amorphous SiO2 with 4.1 OH per nm², band of the scissor of CH2 bonded to two C (mixed with the antisymmetric deformation of CH3 bonded to C; one mode per cell) at the reacting site after the step O-H* + Si(nPr)Cl3 → O-Si(nPr)Cl2* + HCl, 1.5 nm² cell by PBEsol (remark: not checked against measurements; one small patch, and a learned potential made the glass; the product may have lower forms; rough, from few k-points) => I$_{IR}$ per cell (in-plane, x + y) 2.0 km/mol
hydrogen-terminated silicon (100)-(2×1) with one hydrogen atom at each end of every dimer, band of the rock of CH3 bonded to Si (mixed with the antisymmetric Si-C stretch of CH3 bonded to Si; the 2nd highest in wavenumber of 3 such; 2 modes per cell) at the reacting site after the step Si-H* + SiMe3(NMe2) → Si-SiMe3* + HNMe2, in-plane cell area of 1.2 nm² by r²SCAN+rVV10 (remark: not checked against measurements; this method's intensities are noisy on Si and Ge, and weak ones by twofold or more; the product may have lower forms) => per-cell infrared absorption intensity for light polarized normal to the surface 3.1 km/mol